Compound	System	Theory	Remark	Result
an isolated pair of neutral He and Te atoms	lowest electronic state found, relative to the separate atoms	scalar-relativistic Hartree-Fock	not checked against measurements	interaction energy (0.35 Å apart) 626.5 eV; interaction energy (0.4 Å apart) 446.8 eV; interaction energy (0.45 Å apart) 329.2 eV; interaction energy (0.5 Å apart) 249.6 eV; interaction energy (0.6 Å apart) 152.1 eV; interaction energy (0.7 Å apart) 95.21 eV
single gas-phase pair of neutral Na and Rb atoms	lowest electronic state found, relative to the separate atoms	scalar-relativistic CCSD(T)	not checked against measurements	interaction energy (1.1 Å apart) 56.59 eV; interaction energy (1.2 Å apart) 40.33 eV; interaction energy (1.3 Å apart) 28.67 eV; interaction energy (1.4 Å apart) 20.24 eV; interaction energy (1.5 Å apart) 14.23 eV; interaction energy (1.6 Å apart) 10.00 eV
single gas-phase pair of neutral Ca and Cu atoms	lowest electronic state found, relative to the separate atoms	scalar-relativistic r2SCAN	not checked against measurements	interaction energy (1.8 Å apart) 0.951 eV; interaction energy (2 Å apart) -0.595 eV; interaction energy (2.2 Å apart) -1.383 eV
single gas-phase pair of neutral Li and Mg atoms	lowest electronic state found, relative to the separate atoms	scalar-relativistic Hartree-Fock	not checked against measurements	interaction energy (0.05 Å apart) 7510.7 eV; interaction energy (0.07 Å apart) 4828.8 eV; interaction energy (0.1 Å apart) 2910.1 eV; interaction energy (0.125 Å apart) 2057.7 eV; interaction energy (0.15 Å apart) 1517.2 eV; interaction energy (0.2 Å apart) 901.6 eV
single gas-phase pair of neutral Kr and Re atoms	lowest electronic state found, relative to the separate atoms	scalar-relativistic LDA	not checked against measurements; lacks spin-orbit coupling, which matters here	interaction energy (1.1 Å apart) 140.6 eV; interaction energy (1.2 Å apart) 90.78 eV; interaction energy (1.3 Å apart) 59.44 eV; interaction energy (1.4 Å apart) 39.26 eV; interaction energy (1.5 Å apart) 25.78 eV; interaction energy (1.6 Å apart) 16.98 eV
single gas-phase pair of neutral Ca and Kr atoms	lowest electronic state found, relative to the separate atoms	scalar-relativistic CCSD(T)	not checked against measurements; less sure, as one determinant describes the pair poorly	interaction energy (1.1 Å apart) 97.58 eV
single gas-phase pair of neutral Al and Rh atoms	lowest electronic state found, relative to the separate atoms	scalar-relativistic ωB97M-V	not checked against measurements	interaction energy (1.8 Å apart) -1.830 eV; interaction energy (2 Å apart) -2.988 eV
single gas-phase pair of neutral Br and Sb atoms	lowest electronic state found, relative to the separate atoms	scalar-relativistic LDA	not checked against measurements	interaction energy (0.7 Å apart) 883.7 eV; interaction energy (0.8 Å apart) 537.1 eV; interaction energy (0.9 Å apart) 329.5 eV; interaction energy (1 Å apart) 208.1 eV; interaction energy (1.1 Å apart) 135.4 eV; interaction energy (1.2 Å apart) 89.70 eV
single gas-phase pair of neutral Na and Co atoms	lowest electronic state found, relative to the separate atoms	scalar-relativistic MP2	not checked against measurements	interaction energy (1.1 Å apart) 29.72 eV; interaction energy (1.2 Å apart) 18.91 eV; interaction energy (1.3 Å apart) 12.33 eV; interaction energy (1.4 Å apart) 7.855 eV; interaction energy (1.5 Å apart) 5.020 eV; interaction energy (1.6 Å apart) 3.158 eV
an isolated pair of neutral Ru and Os atoms	lowest electronic state found, relative to the separate atoms	scalar-relativistic CCSD(T)	not checked against measurements; less sure, as one determinant describes the pair poorly	interaction energy (0.4 Å apart) 7588.9 eV
single gas-phase pair of neutral Sc and Zn atoms	lowest electronic state found, relative to the separate atoms	scalar-relativistic ωB97M-V	not checked against measurements	interaction energy (1.1 Å apart) 57.46 eV; interaction energy (1.2 Å apart) 38.23 eV; interaction energy (1.3 Å apart) 25.97 eV; interaction energy (1.4 Å apart) 18.03 eV; interaction energy (1.5 Å apart) 12.66 eV; interaction energy (1.6 Å apart) 9.023 eV
an isolated pair of neutral Mg and I atoms	lowest electronic state found, relative to the separate atoms	scalar-relativistic r2SCAN	not checked against measurements	interaction energy (0.5 Å apart) 1214.2 eV; interaction energy (0.6 Å apart) 717.5 eV; interaction energy (0.7 Å apart) 446.5 eV; interaction energy (0.8 Å apart) 276.2 eV; interaction energy (0.9 Å apart) 173.0 eV; interaction energy (1 Å apart) 111.9 eV
an isolated pair of neutral Se and Sb atoms	lowest electronic state found, relative to the separate atoms	scalar-relativistic Hartree-Fock	not checked against measurements	interaction energy (0.7 Å apart) 863.5 eV; interaction energy (0.8 Å apart) 528.7 eV; interaction energy (0.9 Å apart) 324.5 eV; interaction energy (1 Å apart) 204.1 eV; interaction energy (1.1 Å apart) 132.3 eV; interaction energy (1.2 Å apart) 87.82 eV
single gas-phase pair of neutral He and Lu atoms	lowest electronic state found, relative to the separate atoms	scalar-relativistic CCSD(T)	not checked against measurements; less sure, as one determinant describes the pair poorly	interaction energy (1.8 Å apart) 1.062 eV; interaction energy (2 Å apart) 0.630 eV; interaction energy (2.2 Å apart) 0.433 eV; interaction energy (2.4 Å apart) 0.317 eV; interaction energy (2.6 Å apart) 0.236 eV; interaction energy (2.8 Å apart) 0.175 eV
isolated neutral Li–Li diatomic system	lowest electronic state found, relative to the separate atoms	scalar-relativistic CCSD(T)	not checked against measurements	interaction energy (0.05 Å apart) 2024.7 eV; interaction energy (0.07 Å apart) 1318.0 eV; interaction energy (0.1 Å apart) 812.4 eV; interaction energy (0.125 Å apart) 590.9 eV; interaction energy (0.15 Å apart) 451.7 eV; interaction energy (0.2 Å apart) 291.1 eV
an isolated pair of neutral S and Te atoms	lowest electronic state found, relative to the separate atoms	scalar-relativistic CCSD(T)	not checked against measurements	interaction energy (1.6 Å apart) 8.910 eV; interaction energy (1.8 Å apart) 0.665 eV; interaction energy (2 Å apart) -2.515 eV; interaction energy (2.2 Å apart) -3.339 eV
an isolated pair of neutral Fe and Xe atoms	lowest electronic state found, relative to the separate atoms	scalar-relativistic Hartree-Fock	not checked against measurements	interaction energy (1.3 Å apart) 53.43 eV; interaction energy (1.4 Å apart) 37.56 eV; interaction energy (1.5 Å apart) 26.79 eV; interaction energy (1.6 Å apart) 19.14 eV; interaction energy (1.8 Å apart) 10.30 eV; interaction energy (2 Å apart) 6.097 eV
single gas-phase pair of neutral Ta and Bi atoms	lowest electronic state found, relative to the separate atoms	scalar-relativistic MP2	not checked against measurements; lacks spin-orbit coupling, which matters here	interaction energy (1.2 Å apart) 149.3 eV; interaction energy (1.3 Å apart) 98.90 eV; interaction energy (1.4 Å apart) 65.37 eV; interaction energy (1.5 Å apart) 43.14 eV; interaction energy (1.6 Å apart) 28.23 eV; interaction energy (1.8 Å apart) 10.81 eV
single gas-phase pair of neutral Mg and Sn atoms	lowest electronic state found, relative to the separate atoms	scalar-relativistic ωB97M-V	not checked against measurements	interaction energy (1.1 Å apart) 68.25 eV; interaction energy (1.2 Å apart) 45.62 eV; interaction energy (1.3 Å apart) 31.39 eV; interaction energy (1.4 Å apart) 21.99 eV; interaction energy (1.5 Å apart) 15.58 eV; interaction energy (1.6 Å apart) 11.05 eV
single gas-phase pair of neutral B and Cr atoms	lowest electronic state found, relative to the separate atoms	scalar-relativistic MP2	not checked against measurements	interaction energy (0.1 Å apart) 8765.3 eV; interaction energy (0.125 Å apart) 6148.0 eV; interaction energy (0.15 Å apart) 4525.0 eV; interaction energy (0.2 Å apart) 2649.7 eV; interaction energy (0.25 Å apart) 1650.3 eV; interaction energy (0.3 Å apart) 1081.0 eV
single gas-phase pair of neutral Al and Pd atoms	lowest electronic state found, relative to the separate atoms	scalar-relativistic PBE0	not checked against measurements	interaction energy (0.5 Å apart) 1132.1 eV; interaction energy (0.6 Å apart) 644.7 eV; interaction energy (0.7 Å apart) 390.1 eV; interaction energy (0.8 Å apart) 244.7 eV; interaction energy (0.9 Å apart) 155.1 eV; interaction energy (1 Å apart) 97.07 eV
single gas-phase pair of neutral Ta and Au atoms	lowest electronic state found, relative to the separate atoms	scalar-relativistic ωB97M-V	not checked against measurements	interaction energy (0.45 Å apart) 7606.0 eV; interaction energy (0.5 Å apart) 5343.9 eV; interaction energy (0.6 Å apart) 2708.2 eV; interaction energy (0.7 Å apart) 1486.0 eV; interaction energy (0.8 Å apart) 851.6 eV; interaction energy (0.9 Å apart) 503.3 eV
single gas-phase pair of neutral Mg and Ge atoms	lowest electronic state found, relative to the separate atoms	scalar-relativistic CCSD(T)	not checked against measurements	interaction energy (1.1 Å apart) 42.22 eV; interaction energy (1.2 Å apart) 29.26 eV; interaction energy (1.3 Å apart) 20.78 eV; interaction energy (1.4 Å apart) 14.95 eV; interaction energy (1.5 Å apart) 10.54 eV; interaction energy (1.6 Å apart) 7.259 eV
single gas-phase pair of neutral Ni and Y atoms	lowest electronic state found, relative to the separate atoms	scalar-relativistic r2SCAN	not checked against measurements	interaction energy (0.25 Å apart) 11062.7 eV; interaction energy (0.3 Å apart) 7197.6 eV; interaction energy (0.35 Å apart) 4788.2 eV; interaction energy (0.4 Å apart) 3336.7 eV; interaction energy (0.45 Å apart) 2387.2 eV; interaction energy (0.5 Å apart) 1738.4 eV